Calculated properties

compound & symmetry & functional & volume [Å3/atom] \\
\hline
trigonal CdHgS2 & P3m1 & r2SCAN+D3(BJ) & 25 \\